DFT results

compound; case; method; shortest interfacial O–Rh bond, adsorbate O to surface Rh [angstrom]; longest intra-adsorbate C-H bond length [angstrom]; length of the C–O bond in the adsorbed state [angstrom]; length of the O–H bond in the adsorbed state [angstrom]
CH3OH adsorbed on Rh(111) with an Cl precoverage of 6.0 nm⁻²; 1.01 nm² cell; rev-vdW-DF2; 2.22; 1.10; 1.45; 0.98